Calculated properties

Ge (Fd-3m) doped with 0.463 at.% substitutional N (2.0×10²⁰ cm⁻³), periodic array of neutral dopants, at the undoped r2SCAN lattice, no spin-orbit coupling, conduction band edge taken at L by r2SCAN (remark: not checked against measurements; one dopant per cell can't show mixed charge states) => number of free carriers per dopant in the host's bands 0.00
clean TiN(100) surface, reaction [C2H3O2]* + Zr(NMe2)4 → NMe2* + [C2H3O2]Zr(NMe2)3* (Zr(NMe2)4 = tetrakis(dimethylamido)zirconium) at a full inhibitor layer of acetic acid (bound by AcOH → C2H3O2* + ½ H2; 5.6 per nm²), less one molecule per cell,, 1.78 nm² cell by optB88-vdW//r2SCAN+rVV10 (remark: not checked against measurements; the top may be a constrained point on the way into the layer) => transition-state energy (relative to the separated reactants) -0.68 eV